| Formula | Symmetry | Case | Theory | Remark | Result |
|---|---|---|---|---|---|
| (001) SnF₄ | - | reaction Sn* + 4 F* + 2 CF3COOH(g) → Sn vacancy + SnF2(CF3COO)2(g) + 2 HF(g) at a top Sn atom (originally bonded to 6 F), 1.65 nm² cell | rev-vdW-DF2//r²SCAN+rVV10 | r2SCAN+rVV10 missed its lab check on which materials etch | total reaction energy per atom removed 3.05 eV |
| aqueous-phase rupture of the Si–Ge linkage in Si(OH)₃-GeH₃, a cluster mimicking SiGe, by OH⁻ in the presence of N(CH₃)₄⁺ | - | 3 further explicit waters, etchant at 1 mol/L, its parts already together, associative path | PBE0-D3(BJ)/SMD//B3LYP-D4 | this method missed its lab check | ΔG(separated reactants → product complex) at 25 °C -100.4 kJ/mol |
| atomic H adsorbed on Ru(10-15) precovered with 1.8 dmpd per nm² | - | 1.69 nm² cell, dmpd: 2,4-dimethylpentadienyl | rev-vdW-DF2 | this method missed its lab check on clean surfaces; the clean surface's cell may differ in width | adsorption energy relative to that on the clean surface (positive = destabilized) -0.01 eV |
| hexagonal HfB₂ | P6/mmm, No. 191 | tin dopant on a hafnium site (SnHf) | r2SCAN | not checked against measurements; may not be converged with the cell's size | defect formation energy of dissolved Sn, chemical potentials fixed by bulk Sn and bulk Hf 7.28 eV |
| gaseous NI2 | - | name: nitrogen diiodide | G0W0@ωB97X-D3(BJ)//ωB97X-D3(BJ) | not checked against measurements | BE of occupied level 1 (levels counted from the highest, degeneracies grouped) 9.3 eV; BE of occupied level 2 (levels counted from the highest, degeneracies grouped) 9.6 eV; BE of occupied level 3 (levels counted from the highest, degeneracies grouped) 9.8 eV; BE of occupied level 4 (levels counted from the highest, degeneracies grouped) 9.9 eV; BE of occupied level 5 (levels counted from the highest, degeneracies grouped) 10.5 eV; BE of occupied level 6 (levels counted from the highest, degeneracies grouped) 11.7 eV |
| amorphous In-Zn mixed oxide with a molar In-to-Zn ratio of 1:2 | - | O atom (bonded to 1 In and 3 Zn; 3.37 Å from the defect) at an O vacancy holding two H (charge 0; as two H on metals; the missing O was bonded to 2 In and 2 Zn; nearest metals In at 2.1 Å, Zn at 2.2 Å, Zn at 2.4 Å, In at 2.8 Å and Zn at 3.0 Å) | HSE06 on r²SCAN geometries | such values missed their lab check; a learned potential made the glass; includes a lasting rearrangement of the glass | ¹⁷O quadrupolar coupling constant C_Q 3.58 MHz |
| C on Si's site near the interface of nitrided SiO2 on the polar faces of 4H-SiC | - | 0.7 Å into the 4H-SiC from interface 1, the Si face, (0001), of 4H-SiC against nitrided SiO2 | TASK | one site in one model; a metastable level in HSE06; the same calculation in HSE06 missed its lab check | (0/-1) charge transition level above the VBM of 4H-SiC 2.31 eV; (-1/-2) charge transition level above the VBM of 4H-SiC 2.77 eV |
| 2×1 reconstruction of the clean Ge(001) surface | - | reaction SiH2Cl2(g) → SiHCl2* + H* (dissociative adsorption; SiHCl2 goes to the B atom and H to the Ge atom) at the two atoms of one dimer (bare Ge and bare B), 2.56 nm² cell | HSE06-D3(BJ)//r²SCAN+rVV10 | not checked against measurements | E_rxn at the most stable site found (product vs. separated reactants) -2.33 eV |
| pristine (111) facet of Ni | - | ordered monolayer of the thiol C18H38S (R-SH → RS* + ½ H2, R = octadecyl), 4.81 molecules per nm², 1 per cell | rev-vdW-DF2 | - | no. of gauche bonds in tails 0 per cell; average number of bonds between adsorbate and surface, Nb 3 per molecule; mean molecule–substrate sulfur–nickel bond distance 2.24 angstrom |
| chlorine interstitial close to the amorphous Al₂O₃/amorphous InGa₃Zn₂O₈ interface | - | 1.3 Å into the amorphous InGa3Zn2O8 from interface 2, bonded to 1 Ga + 1 In + 1 Zn at charge +1, bonded to 1 Ga + 1 Zn at charge -1 | HSE06 | one site in one model; the defect moves or rebonds away from this site | M_tot (spin) for charge state +1 0.00 μ_B; nearest-neighbour distance of the Cl atom (Cl–In), q = +1 2.485 angstrom; IAO partial charge on Cl (charge state +1) -0.27 e |
| AlN | - | strontium dopant on an aluminum site (SrAl), charge +1, spin 1, about Cs symmetry, nucleus: Al with 4 N at 1.87 to 1.90 Å, 4.5 Å from the atom with the most spin, mean of 2 alike | HSE06 | the isotropic part lacks core polarization | smallest-magnitude principal value of the ²⁷Al hyperfine tensor 1.67 MHz; intermediate-magnitude principal component of A(²⁷Al) 1.69 MHz; aluminum-27 A-tensor principal value with the largest magnitude 4.31 MHz |
| hydrogen transfer from cyclo[CH₂CH₂CH₂CH₂CH₂CH₂CH₂CH₂]* to the mixed Al–Cu-terminated η2-CuAl(001) surface (axes b < c < a), giving cyclo[CH₂CH₂CH₂CH₂CH₂CH₂CH₂CH]* + H* | - | - | optB88-vdW//rev-vdW-DF2 | not checked against measurements | ΔE_rxn (species adsorbed separately) -0.06 eV |